Simulation summary

wurtzite gallium nitride in P63mc, N–Si complex (N_i–Si_Ga), charge 0, Cs symmetry, local vibrational mode: the 6th highest of 11 by r²SCAN (remark: may lie within the host's longitudinal optical band) -> mode kinetic energy fraction on N at 1.79 Å from the defect Si atom (higher value of 2 such neighbors) 0.35, fraction of the mode's kinetic energy localized on the defect's Si atom 0.18, mode kinetic energy fraction on N at 1.79 Å from the defect Si atom (lower value of 2 such neighbors) 0.12
W in the Σ5 (001) twist grain boundary of BCC Mo, replacing Mo at the most compressed boundary site, coverage of one solute atom per 0.99 nm² by r²SCAN (remark: this method missed its lab check) -> E_seg vs. substitutional solute in bulk Mo (E_seg < 0: segregation favored) 0.08 eV